DFT results

Within r2SCAN, KZn2(BO3)Cl2 in R32 is found to have a theoretical least direct gap of 4.77 eV.
Within r2SCAN+rVV10, MgZnS2 in Pna21 is found to have a theoretical least direct gap of 3.48 eV.
Within HSEsol, hexagonal AlIn$_2$N$_3$ in P6$_3$mc, #186 is found to have a theoretical least direct gap of 1.60 eV and a density of 6.14 g/cm³.
AgMg2GaTe4 in I-42m was studied in HSE06, where its theoretical least direct gap equals 2.13 eV.
orthorhombic MoYN$_3$ in Pna2$_1$, #33 was studied in HSE06, where its theoretical least direct gap equals 2.16 eV.
monoclinic In$_2$ZnCu$_2$S$_5$ in Cm, #8 was studied in HSE06, where its theoretical least direct gap equals 1.19 eV, its density equals 4.55 g/cm³ and its energy above competing phases equals 12 meV/atom.
Within HSE06, 15R-ZnS in R3m is found to have a theoretical least direct gap of 3.48 eV. When ZnS (sphalerite, F-43m) is measured, the band gap is 3.7 eV (0 K).
monoclinic AlGaAsP in Cc, #9 was studied in HSE06, where its theoretical least direct gap equals 2.13 eV.